4H-silicon carbide, H in an interstitial position next to a substitutional S impurity at the C site / DFT-HSE06 (remark: S_C–H_i(+3) is lower with its parts further apart) / net magnetic moment of the defect with charge +3 0 μB
HfO2 in Pca21, Al on Hf's site next to Ta on Hf's site / DFT-HSE06 (remark: some electrons of Al_Hf–Ta_Hf(-6) may be the host's own; Al_Hf–Ta_Hf(-6) may not be converged) / net magnetic moment of the defect with charge -6 0 μB
corundum (alumina), O self-interstitial next to a substitutional Ga impurity at the Al site / DFT-HSE06 (remark: the host may rearrange around Ga_Al–O_i(+2); another spin is within 0.1 eV) / net magnetic moment of the defect with charge +2 2 μB
HfZrO4 in Pc, Al on Zr's site next to Sc on Hf's site, an ordered alloy / DFT-HSE06 (remark: the host may rearrange around Al_Zr–Sc_Hf(0); Al_Zr–Sc_Hf can rearrange into a lower defect) / net magnetic moment of the defect with charge 0 0 μB
GaN (gallium nitride), missing Ga atom next to a substitutional Zn impurity at the Ga site / DFT-HSE06 (remark: Zn_Ga–v_Ga can rearrange into a lower defect) / net magnetic moment of the defect with charge -2 2 μB / net magnetic moment of the defect with charge -3 1 μB
AlN (aluminum nitride), substitutional Ge impurity at the Al site next to a substitutional Ga impurity at the Al site / DFT-HSE06 / net magnetic moment of the defect with charge +1 0 μB / net magnetic moment of the defect with charge -1 0 μB